DFT results

[MS-PBEl] cubic CaPdBi in #216, (110) surface, slab thickness = 7.1 Å: DOS within ~0.2 eV of EF = 0.769 states/eV per atom
[DFT (LDA)] rhombohedral BaIrGa₂ in #166: DOS within ~0.2 eV of EF = 0.688 states/eV per atom, ⟨vF⟩ = 5.285 10⁵ m/s
[DFT (r2SCAN)] monoclinic Si₂GeN₄ in #11, neutral N vacancy (V_{N}) (site 2 of 4), 28-atom simulation cell (remark: doubtful): total spin moment per cell = 0.354 μB, maximum atom-resolved spin moment = 0.077 μB
[DFT (PBEsol)] cubic CsK₂Sb, As atom occupying a Sb lattice site (As_{Sb}), substitution level 1/8: substitution energy = 0.52 eV
[PET-OMAD-S (machine-learned potential)] MgCdZnSe3 in P3m1: atomic volume = 25.5 Å^3/atom
[vdW-DF3-opt2] InSiS3, sheet: electron affinity χ = 4.66 eV
[r²SCAN+SOC] hexagonal Mg₃Hf₃Zr in #176, (0001) surface, slab thickness = 7.4 Å: DOS within ~0.2 eV of EF = 0.951 states/eV per atom
[DFT (PBEsol)] Sn2Se3 in R-3c, (10-11) surface, 8.7 Å film: DOS within ~0.2 eV of EF = 0.471 states/eV per atom
[DFT (r2SCAN)] monoclinic Ga₇As₆Sb in #8, neutral Ga vacancy (V_{Ga}) (site 2 of 7), 42-atom simulation cell: avg. 1NN radial relaxation around the defect (+ outward, − inward) = -0.195 Å, maximum host-atom displacement = 0.263 Å
[DFT (LDA)] cubic TlCl in #225, Mg atom occupying a Tl lattice site (Mg_{Tl}), substitution level 1/16: substitution energy = -0.69 eV
[HSE06@PBE] antimonselite (Sb₂Se₃), 2D slab, 1L: calculated bandgap energy = 1.29 eV [expt.: bulk Sb2Se3 (Pnma): band gap = 1.2 eV (300 K)]
[hybrid DFT (HSE06)] 1T-PdSe₂: DOS within ~0.4 eV of EF = 0.283 states/eV per atom